## HfSnS2Te2 in P3m1
r2SCAN+rVV10 results
average volume per atom: 27 A^3/atom

## Li₂TiN₂ in P3̄m1, No. 164
DFT (r2SCAN) results
average volume per atom: 9 A^3/atom

## TiPdAu in I4mm, No. 107
DFT (r2SCAN) results
average volume per atom: 16 A^3/atom

## Ti₃MoC₃N in R3m, No. 160
PET-OMat-S (machine-learned potential) results
average volume per atom: 10 A^3/atom